First-principles data

We ran revPBE+D3 on Ruddlesden-Popper Sr2TiO4 (space group I4/mmm, No. 139) (remark: the highest of several in any direction) and found that its LO phonon at Γ is 721 cm⁻¹.
We ran HSE06 on mcconnellite (CuCrO2) (remark: the highest of several in any direction) and found that its LO phonon at Γ is 777 cm⁻¹.
When chalcopyrite CuGaS2 (space group I-42d) is calculated with PBE (remark: the highest of several in any direction), the LO phonon at Γ is 365 cm⁻¹.
We ran HSE06+D3 on wittichenite (BiCu3S3) (remark: the highest of several in any direction) and found that its LO phonon at Γ is 364 cm⁻¹.